cubic IrRhZnGa [F-43m], (110)-oriented surface, 8.5 Å film; rev-vdW-DF2; electron work function 5.10 eV
orthorhombic SrLa5In6 [Immm], (100)-oriented surface, 8.3 Å film; DFT-r2SCAN; electron work function 3.36 eV
SrMg2Bi2 [C2/m], (100) surface, 9.8 Å film; v2-sregTM; electron work function 3.96 eV
orthorhombic Mg3PdAu [Cmcm], (001)-oriented surface, 9.4 Å film; DFT-PBEsol; electron work function 4.12 eV
AgF2 [I4/mcm], (101) surface, 8.6 Å film; DFT (LDA); electron work function 7.19 eV
Ti5Au2Al [I4/mmm], (100) surface, 10.0 Å film; DFT-r2SCAN; electron work function 4.06 eV
tetragonal BaZn2Si2 [I4/mmm], (100)-oriented surface, 4.4 Å film; r2SCAN+SOC; electron work function 2.92 eV
orthorhombic MnFeGe [Pmmn], (010)-oriented surface, 7.5 Å film; DFT-r2SCAN; electron work function 4.49 eV
tetragonal Ni4AgAl5 [P4/mmm], (110)-oriented surface, 4.1 Å film; r2SCAN+rVV10; electron work function 4.81 eV
rhombohedral Hf2TiTe6 [R-3], atomically thin sheet, 2 layers; DFT (LDA); electron work function 5.10 eV
hexagonal Ti2Si [P63/mmc], (10-10)-oriented surface, 3.8 Å film; DFT (LDA); electron work function 4.12 eV
tetragonal Ca5Ag [P4/mmm], (110)-oriented surface, 5.3 Å film; DFT-HSE06; electron work function 2.67 eV
RhZn2Ga [P63/mmc], (0001) surface, 7.9 Å film; r2SCAN+D3(BJ); electron work function 4.26 eV
tetragonal Nb8Sn [I4/mmm], (110)-oriented surface, 13.9 Å film; MS-B86bl; electron work function 4.40 eV
monoclinic Pt5Ni4 [C2/m], (001)-oriented surface, 22.7 Å film; DFT-PBEsol; electron work function 5.01 eV
Ca6GaAl, (100) film, about 13 Å thick ({110} on the underlying tetragonal axes), with Cd for the outermost Al; DFT-r2SCAN; electron work function 2.91 eV
orthorhombic PtNiCu3 [Imm2], (110)-oriented surface, 8.4 Å film; DFT-HSE06; electron work function 4.93 eV
LaRuSn3 [I4mm], (100) surface, 4.7 Å film; DFT (LDA); electron work function 4.09 eV
rhombohedral La2PtAl [R3m], (11-20)-oriented surface, 9.1 Å film; HSE12; electron work function 3.32 eV
tetragonal W3Si4 [I4/mmm], (100)-oriented surface, 6.3 Å film; DFT-r2SCAN; electron work function 4.54 eV
TaAu5 [C2/m], (100) surface, 11.9 Å film; r2SCAN+SOC; electron work function 4.55 eV
tetragonal LaRhPdIn2 [P4/nmm], (100)-oriented surface, 9.1 Å film; DFT-HSE06; electron work function 3.68 eV
rhombohedral Y5N [R-3m], (11-20)-oriented surface, 5.2 Å film; DFT-r2SCAN; electron work function 2.96 eV
FeBi2 [I4/mcm], (101) surface, 6.5 Å film; DFT-HSE06 (remark: doubtful); electron work function 4.18 eV
TiNbMnRu, (110)-cut slab, about 9 Å thick, with Ni for the outermost Mn; DFT-HSE06; electron work function 4.54 eV
SrTiNiAs2 [I-4m2], (100) surface, 5.9 Å film; DFT-PBEsol; electron work function 3.97 eV
tetragonal Ti4CSb2 [I4/mmm], (001)-oriented surface, 7.0 Å film; r2SCAN+SOC; electron work function 3.59 eV
LiCrBr4, neutral Cr-on-Li antisite defect in a sheet, 36-atom cell; DFT-r2SCAN; electron work function 5.35 eV
Ti5Ru6As [Immm], (001) surface, 19.3 Å film; r2SCAN+D3(BJ); electron work function 4.64 eV
BaCaPt2Ga2 [P-3m1], (11-20) surface, 8.8 Å film; DFT-HSE06; electron work function 3.00 eV
tetragonal Zr4VN4 [I4/m], (101)-oriented surface, 7.6 Å film; DFT-r2SCAN; electron work function 3.23 eV
rhombohedral TaVCrC2 [R3m], (11-20)-oriented surface, 8.9 Å film; DFT-r2SCAN (remark: doubtful); electron work function 3.90 eV